DFT results

[HSE06+D3] S1 Sc8 Se6 Te5 [Pm, no. 6]: energy of mixing from Sc4Se3Te3 and Sc4Se3S3 in the R-3m structure = 3.312 meV/atom